Calculated properties

a-Al₀.₆₂Hf₀.₃₈O₁.₂₅N₀.₂₉ by r²SCAN+rVV10 (remark: a learned potential made the glass) => density 6.092 g/cm³, Young's modulus 159 GPa, mean coordination of the cations 5.09, mean bond length 1.961 Å, formation energy -3.01 eV/atom
a-Al₀.₅₉Hf₀.₂₆Si₀.₁₅ON₀.₄₇ by r²SCAN+rVV10 (remark: a learned potential made the glass) => density 5.169 g/cm³, Young's modulus 163 GPa, mean coordination of the cations 4.76, mean bond length 1.917 Å, formation energy -2.65 eV/atom
a-Ge₁₇Te₄₅Se₃₈ (at.%) by r²SCAN+rVV10 (remark: a learned potential made the glass) => density 4.963 g/cm³, Young's modulus 17.1 GPa, mean coordination 2.41, mean bond length 2.553 Å, formation energy -0.0369 eV/atom
a-Ga₁₂Sb₃₀Te₂₅Se₃₃ (at.%) by r²SCAN+rVV10 (remark: a learned potential made the glass) => density 5.384 g/cm³, Young's modulus 22.7 GPa, mean coordination 2.77, mean bond length 2.679 Å, formation energy -0.216 eV/atom
Zr₄₇Ni₂₈P₂₅ amorphous alloy (at.%) by DFT-r2SCAN (remark: a learned potential made the glass) => density 6.645 g/cm³, mean coordination 11.4, mean bond length 2.853 Å, formation energy -0.831 eV/atom
a-(SnO₂)₀.₆₇(ZnO)₀.₂₃(WO₃)₀.₁ by r²SCAN+rVV10 (remark: a learned potential made the glass) => density 6.534 g/cm³, Young's modulus 117 GPa, mean coordination of the cations 5.60, mean bond length 2.039 Å, formation energy -1.78 eV/atom
a-(La₂O₃)₀.₄₇₁(SrO)₀.₅₂₉ by r²SCAN+rVV10 (remark: a learned potential made the glass) => density 5.469 g/cm³, Young's modulus 66.1 GPa, mean coordination of the cations 5.67, mean bond length 2.452 Å, formation energy -3.40 eV/atom
a-(ZrO₂)₀.₈₉(Ta₂O₅)₀.₀₄₇(SiO₂)₀.₀₆₃ by r²SCAN+rVV10 (remark: a learned potential made the glass) => density 5.664 g/cm³, Young's modulus 139 GPa, mean coordination of the cations 6.39, mean bond length 2.107 Å, formation energy -3.56 eV/atom
amorphous Zr65Hf35 oxide by r²SCAN+rVV10 (remark: a learned potential made the glass) => density 6.902 g/cm³, Young's modulus 140 GPa, mean coordination of the cations 6.51, mean bond length 2.121 Å, formation energy -3.68 eV/atom
amorphous Sn58Si22Hf14In6 oxide by r²SCAN+rVV10 (remark: a learned potential made the glass) => density 6.002 g/cm³, Young's modulus 108 GPa, mean coordination of the cations 5.53, mean bond length 2.011 Å, formation energy -2.26 eV/atom
a-(Ta₂O₅)₀.₆₈₉(Al₂O₃)₀.₁₉₈(WO₃)₀.₁₁₃ by r²SCAN+rVV10 (remark: a learned potential made the glass) => density 6.716 g/cm³, Young's modulus 90.4 GPa, mean coordination of the cations 5.36, mean bond length 1.926 Å, formation energy -2.99 eV/atom
amorphous Hf77Mg23 oxynitride with 5% N by r²SCAN+rVV10 (remark: a learned potential made the glass) => density 8.503 g/cm³, Young's modulus 146 GPa, mean coordination of the cations 6.00, mean bond length 2.095 Å, formation energy -3.47 eV/atom
amorphous P13Se87 by r²SCAN+rVV10 (remark: a learned potential made the glass) => density 4.009 g/cm³, Young's modulus 12.6 GPa, mean coordination 2.13, mean bond length 2.331 Å, formation energy 0.0792 eV/atom
a-(La₂O₃)₀.₁₉(ZrO₂)₀.₃₄₅(MgO)₀.₂₅(HfO₂)₀.₂₁₄ by r²SCAN+rVV10 (remark: a learned potential made the glass) => density 6.141 g/cm³, Young's modulus 115 GPa, mean coordination of the cations 6.21, mean bond length 2.243 Å, formation energy -3.58 eV/atom
a-(TiO₂)₀.₇₉₅(La₂O₃)₀.₁₂(Nb₂O₅)₀.₀₈₄ by r²SCAN+rVV10 (remark: a learned potential made the glass) => density 4.634 g/cm³, Young's modulus 106 GPa, mean coordination of the cations 6.02, mean bond length 2.092 Å, formation energy -3.36 eV/atom
a-(Al₂O₃)₀.₄₇₁(SiO₂)₀.₅₂₉ by r²SCAN+rVV10 (remark: a learned potential made the glass) => density 2.817 g/cm³, Young's modulus 112 GPa, mean coordination of the cations 4.30, mean bond length 1.741 Å, formation energy -3.09 eV/atom